We ran LAK on r2SCAN geometries on a Ga atom (bonded to 4 O; 3.29 Å from the defect) at an O vacancy holding one H (charge +1; as H on metal; the missing O was bonded to 1 Ga and 2 Zn; nearest metals Ga at 1.7 Å, Zn at 1.9 Å, Zn at 2.9 Å, Ga at 3.4 Å and Zn at 3.4 Å) in In-Ga-Zn oxide (amorphous, 1:1:4 metal atomic ratio) (remark: such values missed their lab check; a learned potential made the glass) and found that its quadrupole coupling C_Q of ⁷¹Ga is -9.2 MHz.
We ran rev-vdW-DF2 on MoOCl* dissociation to MoO* + Cl* over the hexagonal MoSi₂(101̄1) surface with Si termination (remark: this method puts whole depositions too far uphill) and found that its reaction energy (each species adsorbed separately) is 0.29 eV.
When an unsupported 1.1-nm-thick nanosheet with (111) faces, made of Rh (Fm3̄m) (5 atomic layers, 300 K, current along [1-21]) is calculated with PBEsol + non-self-consistent spin-orbit coupling on rescaled r2SCAN geometries (remark: not checked against measurements; functionals differ widely on its moments), the ballistic conductance per width (Fermi level shifted by -0.2 eV) is 26.8 G₀/nm, the ballistic conductance per width (Fermi level shifted by -0.1 eV) is 25.7 G₀/nm, the ballistic conductance per width (Fermi level shifted by +0.1 eV) is 25.0 G₀/nm and the ballistic conductance per width (Fermi level shifted by +0.2 eV) is 24.7 G₀/nm.
When a Si atom (in C9H24NO3Si, which has no bond to the surface; bonded to 3 O and C) of reacted (3-aminopropyl)triethoxysilane (turned into C9H24NO3Si (with H from the slab, with no bond to the surface)) on Ru(0001), with a full layer of H in fcc hollows (coverage 0.63 per nm²) is calculated with r2SCAN on r2SCAN+rVV10 geometries (remark: other products may be lower; the hole is probably overscreened in this small cell), the Bader charge of Si (with the core hole, counting its charge) is 2.90 e and the adsorbate's gain of Bader electrons with the core hole (which overstates the charge transfer) is 0.21.
When interstitial N at the coincidence interface of NiAl(110) with O-terminated α-quartz SiO2(0001) (most stable interstitial site, one solute atom per 1.74 nm², matched at 15:8 surface cells, rotated by 30°, SiO2 strained by 2.9% and 0.8%) is calculated with r2SCAN (remark: not checked against measurements; an idealized interface, with no sites tried inside the SiO2; the partner has distorted), the segregation energy from an interstitial site in bulk NiAl (negative if bound) is -2.63 eV.
When WF6 adsorbed on a full inhibitor layer of bis(dimethylamino)dimethylsilane (bound by SiMe2(NMe2)2 → SiC4H12N* + C2H6N*; 1.1 per nm²), less one molecule per cell, on bare TiN(100) slab (1.78 nm² cell) is calculated with transition-state theory on optB88-vdW//r2SCAN+rVV10 (remark: not checked against measurements; its electronic state is in doubt; with estimated vibrations), the Arrhenius activation energy of molecular desorption (400 °C) is 3.47 eV, the log10 of the rate constant of molecular desorption in s⁻¹ (250 °C) is -15.5, the log10 of the rate constant of molecular desorption in s⁻¹ (400 °C) is -8.1 and the log10 of the rate constant of molecular desorption in s⁻¹ (550 °C) is -3.4.
We ran B2GP-PLYP-D3(BJ)//ωB97X-D3(BJ) on gaseous NiClBr⁺ (quartet, cation of: bromochloronickel) (remark: the doublet is spin-contaminated, so the true gap may differ much; a ground state's spin is unsure) and found that its electronic energy of the doublet relative to the quartet is 0.09 eV.
When an In atom (with a share of the trapped electrons; neighbours O at 2.18, 2.24, 2.40, 2.44 and 2.44 Å; nearest metal Ga at 2.64 Å; 4.46 Å from the defect) at interstitial H (charge -1; as a hydroxyl; nearest metals Ga at 2.4 Å, Zn at 2.6 Å, Ga at 2.6 Å, In at 2.7 Å and In at 2.9 Å) in non-crystalline InGaZnO₄ formed by cooling at 3 kelvin per picosecond is calculated with r2SCAN (remark: not checked against measurements; a learned potential made the glass; metals trap two of the electrons, and in HSE06 such forms are almost never as stable as charge +1; includes a lasting rearrangement of the glass; without the cell's charged background, about 0.2 eV higher per unit of positive charge; with the core hole its sign may differ), the initial-state In 1s binding-energy shift (relative to its element's mean in the defect-free film) is 0.45 eV and the initial-state In 1s binding-energy shift (relative to the same atom without the defect) is 0.31 eV.